GaSe, free-standing 2D crystal, -1% in-plane biaxial strain
functional: DFT-PBEsol
IP: 5.95 eV

Zn5S2Se2Te [I-4m2], (100) surface, 6.1 Å film
functional: DFT-PBE
mean nearest-neighbour distance: 2.400 Å
distance between the top and bottom atomic planes of the slab: 4.725 Å
minimum atomic pair distance r_min: 2.318 Å

HfZrSnSe2S4, free-standing 2D crystal
functional: DFT-PBEsol
ΔE_mix vs. isostructural 2D HfZrSnSe6 and 2D HfZrSnS6: -1.143 meV/atom

InGaSb2 [P3m1, trigonal]
functional: HSEsol
calculated band-gap energy: 0.00 eV
observed: Ga0.5In0.5Sb (alloy, F-43m): band gap = 0.43 eV

Pt2Sn3 [P63/mmc, hexagonal], neutral Sn-on-Pt antisite (SnPt), cell size N_atoms = 30
functional: DFT-PBEsol
remark: doubtful
mean density of states in a window of roughly ±0.4 eV centred on EF: 0.361 states/eV per atom

NbMo2ReS8 [Pm, monoclinic], free-standing 2D crystal, 1L nanosheet
functional: PET-MAD-S 1.6+D3(BJ) (machine-learned potential)
cleavage energy Ecl: 0.48 J/m^2

Zn2SnGeN4 [Pc, monoclinic]
functional: DFT-PBEsol
remark: doubtful: it includes the strain energy of another functional's geometry
formation enthalpy: -0.16 eV/atom

PbV2O6 [C2/m], sheet, 1 layer
functional: rev-vdW-DF2
remark: doubtful
conduction-band effective mass: 6.28 m0

TaC [F-43m], (110) surface, 10.2 Å film
functional: DFT (r2SCAN)
mean density of states in a window of roughly ±0.2 eV centred on EF: 0.351 states/eV per atom

AlBN2 [P3m1, trigonal], (11-20) surface, film thickness 5.7 Å
functional: hybrid DFT (HSE06)
electron affinity (EA): 2.36 eV

FeBi2Se4 [R-3m, rhombohedral], free-standing 2D crystal, N = 2 layers
functional: rev-vdW-DF2
total magnetic moment per atom: 0.57 Bohr magnetons per atom

TiTaAlC [P63mc, hexagonal], (11-20) surface, film thickness 7.7 Å
functional: DFT-PBE
workfunction: 3.52 eV